First-principles data

At the DD-PBE0 on HSE06 geometries level, the bismuth–sulfur complex (Bi_Ge–S_Ge) in diamond-cubic Ge [Fd-3m] (at the measured lattice, charge 0, spin 1/2, about Cs symmetry, nucleus: Ge with 4 Ge at 2.45 Å, 6.15 Å from the atom with the most spin, mean of 2 alike) (remark: this charge is never the stable one; sensitive to the k-mesh; the isotropic part lacks core polarization) shows an isotropic ⁷³Ge hyperfine constant of -16.3 MHz and a uniaxial part (A∥ − A_iso)/2 of the Ge-73 hyperfine tensor of -1.22 MHz.